Simulation summary

Q: What does optB88-vdW//r2SCAN+rVV10 give for the reaction N-H* + Ru(EtCp)2 → N-Ru(EtCp)* + EtCpH (Ru(EtCp)2 = bis(ethylcyclopentadienyl)ruthenium) on aminated m-HfO2(001) slab carrying bridge-bonded NH2 (3.8 nm⁻²) and bridge-bonded OH (3.8 nm⁻²) (1.06 nm² cell) (remark: r2SCAN+rVV10 missed its lab check on barriers; crowded by its periodic images; the slab has a lower form)?
A: The activation barrier (from the adsorbed state) is 2.49 eV.

Q: What does rev-vdW-DF2//r2SCAN+rVV10 give for the reaction RuO4 → RuO4* (between the inhibitors) at a full inhibitor layer of 1-hexyne (bound by BuCCH → C6H9* + ½ H2; 5.6 per nm²) on clean TiN (100) facet (1.78 nm² cell) (remark: not checked against measurements; its electronic state is in doubt; the adsorbed precursor is ionized, so this holds only at about one per cell; the inhibitors move aside, over an unknown barrier; the top may be a constrained point on the way into the layer)?
A: The activation barrier (from the adsorbed state) is 0.35 eV.

Task: estimate the HSE06-D3(BJ)//r2SCAN+rVV10 result for the reaction OH* + PhPO3H2 → C6H6O3P* + H2O (PhPO3H2 = phenylphosphonic acid) on methylated amorphous SiO2 (a model of SiOCH), with 2.8 Si-CH3 and 1.4 OH per nm² (1.45 nm² cell) (remark: r2SCAN+rVV10 missed its lab check on barriers; a higher saddle may lie on the way; one patch of a glass that a learned potential made; the slab may have a lower form).
Answer: activation barrier (from the adsorbed state) 1.07 eV and transition-state energy (relative to the separated reactants) -0.48 eV